La2MgPd4As3 (P-4m2) was studied in DFT (r2SCAN), where its lightness (L*) equals 72, its a* (CIELAB colour) equals 1, its yellowness (b*) equals -1 and its C* (CIELAB color) equals 2.